Computed values

compound & symmetry & case & method & remark & result \\
\hline
hexagonal boron nitride & - & +1.2% biaxial strain in the (0001) plane & r2SCAN+rVV10 & - & lowest Γ-point phonon frequency excluding acoustic modes (imaginary reported as negative) 56.34 cm⁻¹ \\
Y2AgAuTe & P-6m2 & at 6 GPa & HISS & without LO-TO splitting & highest-frequency Γ mode without LO–TO splitting 212 cm⁻¹ \\
rhombohedral Na$_{2}$LiRhCl$_{6}$ & #146 & +1.6% uniaxial strain along [0001] & r2SCAN meta-GGA & - & ε(0) 5.5 \\
tetragonal AgAlGeSe$_{4}$ & #82 & - & r2SCAN meta-GGA & - & directionally averaged long-wavelength refractive index 2.641 \\